Computed values

carbon substituting for oxygen together with added hydrogen near the amorphous SiO2/amorphous InGaZnO4 interface, at a depth of 6.7 Å in amorphous InGaZnO4 from interface 2 / DFT (r2SCAN) (remark: one site in one model; one charge is only metastable; the glass itself may hold the carrier; the passivant doesn't stay bonded at the defect; a nearby site is lower; a lower state of another sort isn't counted; includes a wider rearrangement of the stack; an unsure charge correction; its depth differs with its charge; the same calculation in HSE06 missed its lab check) / thermodynamic transition level ε(+7/+5) relative to the valence band maximum of amorphous InGaZnO4: 1.72 eV / thermodynamic transition level ε(+7/+3) relative to the valence band maximum of amorphous InGaZnO4: 1.67 eV